DFT results

Task: estimate the r2SCAN ΔSCF on r2SCAN+rVV10 geometries result for a surface Ru atom (bonded to O and 9 Ru, and to Ti of the adsorbate; 1.2 Å below the adsorbate-free surface's top heavy atom) beside reacted TiI4 (split into ITi (on O and Ru) and 3 × I (on Ru)) on O(2×2)/Ru(0001) surface with hcp-site O at 1/4 ML coverage (adsorption density 0.99 nm⁻²) (remark: its lab check passed, but had no case like this; other products may be lower).
Answer: core-level Ru 3d5/2 binding energy (from the Fermi level, calibrated to one measured line) 279.88 eV, core-level Ru 3d5/2 binding-energy shift (relative to the substrate's own line) -0.11 eV, initial-state part of the Ru 3d5/2 shift (relative to the substrate's own line) -0.11 eV and final-state (screening) part of the Ru 3d5/2 shift (relative to the substrate's own line) 0.00 eV

Task: estimate the PBEsol ΔSCF on r2SCAN+rVV10 geometries result for a surface Ru atom (bonded to 6 Al and 4 Ru, and to Br of the adsorbate; 0.1 Å above the adsorbate-free surface's top heavy atom; one of 4 alike) beside reacted Br2 (split into 2 × Br (on Ru)) on bare RuAl(110) (coverage 1.00 per nm²) (remark: its lab check passed, but had no case like this; its calibration, in a metal, may not carry over; other products may be lower).
Answer: core-level Ru 3d5/2 binding energy (from the Fermi level, calibrated to one measured line) 278.76 eV